compound  symmetry  system  method  remark  Arrhenius activation energy of the c-axis mass-transport diffusion coefficient of Ti (not the tracer coefficient) at 300 °C [eV]  base-10 logarithm of the net-transport diffusion coefficient of titanium along [001], as distinct from its tracer value, in cm²/s at 100 °C  base-10 logarithm of the net-transport diffusion coefficient of titanium along [001], as distinct from its tracer value, in cm²/s at 300 °C  base-10 logarithm of the net-transport diffusion coefficient of titanium along [001], as distinct from its tracer value, in cm²/s at 400 °C  frequency factor D0 for net transport of titanium along c, as distinct from tracer diffusion [cm²/s]  activation volume ΔV* of the net-transport diffusion coefficient of Ti along c (not the tracer coefficient) [atomic volumes]
TiAl2  Cmmm  stoichiometric composition, lattice parameter a smaller than b  r2SCAN + transition-state theory with r2SCAN vibrations  this method missed its lab check on diffusion in compounds; uses lower magnetic states in which it wasn't relaxed; a lower path may exist  4.21  -57.0  -37.2  -31.7  0.6  1.06